{"compound": "TaWSe₂Te₂", "space_group": "P3m1", "method": "r2SCAN+rVV10", "E_f [eV atom⁻¹]": -0.47}